DFT results

| Formula | Symmetry | System | Method | Remark | Result |
|---|---|---|---|---|---|
| Fe2MnF8 | I-42m, No. 121 | (110) slab, 10.0 Å thick film | WC | not the ground state; doubtful: it includes the strain energy of another functional's geometry | E_surf 0.48 J/m² |
| α-gallium oxide | - | (0001) slab, 4.5 Å thick film | DFT (r2SCAN) | - | nearest-neighbor distance averaged over all atoms 1.825 Å; film thickness (nucleus to nucleus) 2.833 Å; minimum distance between any two atoms 1.788 Å |
| PdVTi3Si3 | Pm, No. 6 | - | DFT (r2SCAN) | - | lattice constant a 5.137 Å; cell parameter along the b axis 4.288 Å; length of lattice vector c 5.380 Å |
| InSiTe3 | P-31m, No. 162 | Mo_Te, substitution level 1/18 | hybrid DFT (HSE06) | doubtful | total spin moment per cell 2 μB |
| PdPtTe4 | C2/m, No. 12 | (110) slab, 7.9 Å thick film | DFT (r2SCAN) | - | nearest-neighbor distance averaged over all atoms 2.606 Å; film thickness (nucleus to nucleus) 7.278 Å; minimum distance between any two atoms 2.560 Å |
| LaPd4Ga | Cmmm | Pb substituting for Ga, 1 in 6 | hybrid DFT (HSE06) | - | substitutional energy 1.24 eV |
| RhMo2V3 | P4/mmm, No. 123 | - | hybrid DFT (HSE06) | - | density of states N(E) averaged over approximately E_F ± 0.4 eV 0.565 states/eV per atom |
| Zn2Zr4ON | Amm2, No. 38 | - | DFT (PBEsol) | - | density of states N(E) averaged over approximately E_F ± 0.4 eV 0.495 states/eV per atom; Hill-averaged shear modulus G_H 83.57 GPa; VRH Young's modulus 212.2 GPa; ω_max(Γ) of the simulation cell 557.8 cm⁻¹; alloy formation enthalpy from the Cmcm parent compounds Zr2ZnO and Zr2ZnN -1.603 meV per atom; isotropic Poisson ratio (VRH) 0.269 |
| Zn2Au2LaBa | P-3m1, No. 164 | Al_Zn, substitution level 1/8 | optPBE-vdW | doubtful: it includes the strain energy of another functional's geometry | substitutional energy -0.04 eV |
| Nb2TiSi6 | C222, No. 21 | In_Si (next to 4 Nb, 9 Si and 1 Ti), substitution level 1/24 | r2SCAN+D3(BJ)-ATM | - | density of states N(E) averaged over approximately E_F ± 0.4 eV 0.274 states/eV per atom |
| CoCNO2H5Cl2 | C2/c, No. 15 | neutral V_Co, periodic cell with 48 atoms | hybrid DFT (HSE06) | doubtful | calculated widest band gap in the vicinity of the Fermi level 2.017 eV |
| AuNiPt4 | P4/mmm, No. 123 | - | DFT (PBEsol) | without LO-TO splitting | top zone-centre optical mode 246 cm⁻¹ |
| Ni4Rh | I4/mmm, No. 139 | (110) slab, 7.2 Å thick film | DFT (r2SCAN) | - | E_surf 2.39 J/m² |
| CoNiAl6 | R3m | neutral Al-on-Ni antisite, 32-atom cell | DFT (r2SCAN) | - | density of states N(E) averaged over approximately E_F ± 0.4 eV 0.449 states/eV per atom; spin polarisation in the vicinity of the Fermi level -16.21 %; total spin moment per cell 6.004 μB; maximum local spin moment 1.757 μB |
| CuAsSe | Pnma, No. 62 | (100) slab, 11.6 Å thick film | DFT (PBEsol) | - | E_surf 0.41 J/m² |
| InMg5 | C2/m, No. 12 | Zn_Mg (site 3 of 3), substitution level 1/45 | DFT (PBEsol) | - | substitutional energy 0.13 eV |